Calculated properties

Compound	Space group	Case	Theory	Remark	Result
Zr3Al	Pm-3m	interstitial C	RPBE + defect scattering theory	not checked against measurements	residual resistivity in the dilute limit 30.6 μΩ cm per at.%
amorphous oxide of In and Ga in the atomic ratio 3:1	-	In atom (bonded to 5 O; 3.71 Å from the defect) at an O vacancy holding one H (charge +1; as H on metal; the missing O was bonded to 3 In; nearest metals In at 2.0 Å, In at 2.1 Å, In at 2.2 Å, In at 3.7 Å and In at 3.7 Å)	HSE06 on r²SCAN geometries	such values missed their lab check, which had only other elements; a learned potential made the glass	quadrupole coupling C_Q of ¹¹⁵In 157 MHz
NiAl	Pm-3m	H migration by the interstitial mechanism, no tunneling, under 1 bar of H2, as if the solution stayed dilute and no compound formed	PBEsol + harmonic transition-state theory on rescaled r²SCAN geometries and vibrations	not checked against measurements	log10 of the permeability in atoms/(m s) (100 °C) 4.4; log10 of the permeability in atoms/(m s) (400 °C) 11.1; log10 of the permeability in atoms/(m s) (800 °C) 14.3
MoO$_2$I on Si-terminated Mo$_3$Si(110)	-	-	optB88-vdW//rev-vdW-DF2	the same calculation in rev-vdW-DF2 missed its lab check	adsorption energy (negative if bound) -4.65 eV; formation energy (against Mo(s), HI(g), H2O(g) and H2(g)) -3.21 eV
amorphous-phase Ta$_2$O$_5$	-	reaction Ta-O + NH3 → Ta-NH2 + H-O of one molecule with one Ta-O bond, at one 1.92 Å bond picked for a low product, with the attacked Ta bonded to 5 O, and the leaving O to 2 Ta at an angle of 153° to the bond	rev-vdW-DF2 on r²SCAN+rVV10 geometries	barely checked against measurements; a learned potential made the glass; probably about 0.2 eV too low, to judge by coupled cluster on molecules; the search is unsure in glasses with a metal; the attacked bond doesn't fully break	transition-state energy (relative to the free gas and the empty glass) 1.11 eV; activation barrier (from the molecule's lowest state beside the bond) 1.69 eV
inward diffusion of B at the Si-terminated tetragonal MoSi2(112) surface	-	1.2 B atoms/nm², from its most stable site on the surface to that up to 2.15 Å deep	r²SCAN+rVV10 on rescaled rev-vdW-DF2 geometries	not checked against measurements	overall barrier (without zero-point energy) 0.36 eV
methylated amorphous SiO$_2$ with 2.8 Si-CH$_3$/nm² and 1.4 OH/nm² (model of SiOCH)	-	reaction O-[C4H12NSi]* + Ta(NMe2)5 → O-Ta(NMe2)4* + [C4H12NSi]NMe2 (Ta(NMe2)5 = pentakis(dimethylamido)tantalum) at a full inhibitor layer of bis(dimethylamino)dimethylsilane (bound by SiMe2(NMe2)2 + H* → SiC4H12N* + C2H7N; 0.7 per nm²), 1.45 nm² cell	HSE06-D3(BJ)//r²SCAN+rVV10	not checked against measurements; one patch of a glass that a learned potential made; the slab may have a lower form	reaction energy (from the separated reactants to the adsorbed products) -0.61 eV; reaction energy (from the separated reactants to the separated products) -0.42 eV
the reaction Nb(CH3)2Cl2* → Nb(CH3)Cl2* + CH3* on Si-terminated NbSi2(10-12)	-	-	optB88-vdW//rev-vdW-DF2	the same calculation in rev-vdW-DF2 missed its lab check; the surface itself rearranges; only an estimate, as no saddle converged	activation barrier from the adsorbed reactant 0.01 eV
β-Si3N4	P63/m	Sc on Si's site, in its lowest form at each charge	r²SCAN	the supercell may bias an open shell's anisotropy; not checked against measurements	lowest principal value of the elastic dipole (positive if it expands the crystal) (charge 0) 14.8 eV; middle principal value of the elastic dipole (positive if it expands the crystal) (charge 0) 19.5 eV; highest principal value of the elastic dipole (positive if it expands the crystal) (charge 0) 23.5 eV
an O vacancy near the interface of SiO2 on relaxed Si0.25Ge0.75(001)	-	0.1 Å into the Si0.25Ge0.75 from interface 1, total charge 0, reaction: Si-Si + H2 → Si-H + H-Si	HISS	one path at one site in one model; not checked against measurements	reverse barrier 1.98 eV
β-ZrF4(100)	-	reaction Zr* + 4 F* + 4 Si(CH3)3(OCH3)(g) → Zr vacancy + Zr(OCH3)4(g) + 4 SiF(CH3)3(g) at a top Zr atom (originally bonded to 6 F), 1.54 nm² cell	RPBE//r²SCAN+rVV10	r2SCAN+rVV10 missed its lab check on which materials etch	overall reaction energy per atom removed 0.32 eV
gas-phase dissociative electron attachment e⁻ + HfCl4(NMe3) → HfCl3(NMe3) + Cl⁻	-	-	r²SCAN-D4//ωB97X-D3(BJ)	not checked against measurements	thermochemical threshold energy at 0 K 1.53 eV